Computed values

According to HISS, Ga on Si's site near the interface of SiO2 on the polar faces of Al0.25Ga0.75N (1.2 Å into the amorphous SiO2 from interface 2, the N face, (000-1), of Al0.25Ga0.75N against SiO2, at a site bonded to 1 N + 3 O) (remark: one site in one model; shallow levels aren't counted; includes a wider rearrangement of the stack) has a most stable defect charge state with the Fermi energy at the valence-band maximum of Al0.25Ga0.75N of 1 e and a thermodynamically stable charge state at EF = E_CBM in Al0.25Ga0.75N of -1 e.
According to HISS, O on N's site with added H near the interface of Si3N4 on the polar faces of Al0.25Ga0.75N (4.1 Å into the Al0.25Ga0.75N from interface 1, the metal face, (0001), of Al0.25Ga0.75N against Si3N4) (remark: one site in one model; shallow levels aren't counted; the passivant doesn't stay bonded at the defect; its depth differs with its charge) has a most stable defect charge state with the Fermi energy at the valence-band maximum of Al0.25Ga0.75N of 2 e and a thermodynamically stable charge state at EF = E_CBM in Al0.25Ga0.75N of 0.00 e.